With r²SCAN, we obtain for LiNa2IBr6 in P1, #1 a bandgap (r2SCAN, SOC not included) of 1.72 eV. Calculations on AuCu in Pmma, #51 with r²SCAN yield an EFG V_zz (Cu) of 0.59 ×10²¹ V/m², a copper electric field gradient (EFG) asymmetry parameter of 0.04, a Cu quadrupolar coupling constant C_Q (absolute value) of 3.14 MHz and a highest nuclear quadrupole resonance frequency of copper of 1.57 MHz.